Calculated properties

tetragonal LiMg2Pt5 (I4/mmm, no. 139)
functional: DFT (r2SCAN)
width of hyperbolic range: 0.00 eV
mean interband ε2 from 800 to 2500 nm: 31

RbAcMo2O7 (P4/mmm)
functional: r2SCAN+U
distance to the next valence band of its spin: 0.00 eV